Calculated properties

We ran r²SCAN+rVV10 on a 4-layer stack of MoSe2 in AbA CaC BcB CbC stacking (sites lettered from the bottom, anions in capitals) (remark: not checked against measurements) and found that its wavefunction weight on layer 1 from the bottom at the conduction band edge E_c is 6 %, its wavefunction weight on layer 2 from the bottom at the conduction band edge E_c is 24 %, its wavefunction weight on layer 3 from the bottom at the conduction band edge E_c is 46 % and its wavefunction weight on layer 4 from the bottom at the conduction band edge E_c is 24 %.

We ran rev-vdW-DF2 with spin-orbit coupling on a 4-layer stack of BN in Ab Bc Ab Ba stacking (stacking listed bottom to top, anions in uppercase) (remark: not checked against measurements) and found that its wavefunction weight on layer 1 from the bottom at the conduction band edge E_c is 7 %, its wavefunction weight on layer 2 from the bottom at the conduction band edge E_c is 47 %, its wavefunction weight on layer 3 from the bottom at the conduction band edge E_c is 34 % and its wavefunction weight on layer 4 from the bottom at the conduction band edge E_c is 12 %.

When a 4-monolayer-thick WS₂ film stacked as AbA BaB AbA BaB (stacking listed bottom to top, anions in uppercase) is calculated with rev-vdW-DF2 with spin-orbit coupling (remark: not checked against measurements), the wavefunction weight on layer 1 from the bottom at the conduction band edge E_c is 14 %, the wavefunction weight on layer 2 from the bottom at the conduction band edge E_c is 36 %, the wavefunction weight on layer 3 from the bottom at the conduction band edge E_c is 36 % and the wavefunction weight on layer 4 from the bottom at the conduction band edge E_c is 14 %.

We ran HSE06 on r²SCAN+rVV10 geometries on 4L WSe₂ (AbA-CaC-BcB-CbC) (stacking listed bottom to top, anions in uppercase) (remark: not checked against measurements) and found that its wavefunction weight on layer 1 from the bottom at the conduction band edge E_c is 6 %, its wavefunction weight on layer 2 from the bottom at the conduction band edge E_c is 23 %, its wavefunction weight on layer 3 from the bottom at the conduction band edge E_c is 45 % and its wavefunction weight on layer 4 from the bottom at the conduction band edge E_c is 26 %.

We ran r²SCAN+rVV10 on MoS₂ (4 ML, layer sequence AbA BcB CbC BcB) (stacking listed bottom to top, anions in uppercase) (remark: not checked against measurements) and found that its wavefunction weight on layer 1 from the bottom at the conduction band edge E_c is 100 %, its wavefunction weight on layer 2 from the bottom at the conduction band edge E_c is 0.00 %, its wavefunction weight on layer 3 from the bottom at the conduction band edge E_c is 0.00 % and its wavefunction weight on layer 4 from the bottom at the conduction band edge E_c is 0.00 %.

When a 4-layer stack of InSe in AbbA CaaC AccA CbbC stacking (stacking listed bottom to top, anions in uppercase) is calculated with HSE06 on r²SCAN+rVV10 geometries (remark: not checked against measurements), the wavefunction weight on layer 1 from the bottom at the conduction band edge E_c is 20 %, the wavefunction weight on layer 2 from the bottom at the conduction band edge E_c is 30 %, the wavefunction weight on layer 3 from the bottom at the conduction band edge E_c is 30 % and the wavefunction weight on layer 4 from the bottom at the conduction band edge E_c is 20 %.

We ran rev-vdW-DF2 with spin-orbit coupling on a 4-layer stack of H-MoTe2 in AbA BcB AbA BaB stacking (sites lettered from the bottom, anions in capitals) (remark: not checked against measurements) and found that its wavefunction weight on layer 1 from the bottom at the conduction band edge E_c is 10 %, its wavefunction weight on layer 2 from the bottom at the conduction band edge E_c is 22 %, its wavefunction weight on layer 3 from the bottom at the conduction band edge E_c is 44 % and its wavefunction weight on layer 4 from the bottom at the conduction band edge E_c is 24 %.

When a 4-layer stack of MoSi2N4 in AbBcBbA BcCaCcB CaAbAaC AbBcBbA stacking (stacking listed bottom to top, anions in uppercase) is calculated with rev-vdW-DF2 with spin-orbit coupling (remark: not checked against measurements), the wavefunction weight on layer 1 from the bottom at the conduction band edge E_c is 0.00 %, the wavefunction weight on layer 2 from the bottom at the conduction band edge E_c is 0.00 %, the wavefunction weight on layer 3 from the bottom at the conduction band edge E_c is 0.00 % and the wavefunction weight on layer 4 from the bottom at the conduction band edge E_c is 100 %.